First-principles data

RbLiCd₃O₄ [No. 8] was studied in DFT (PBEsol), where its electron effective mass equals 0.21 m_e.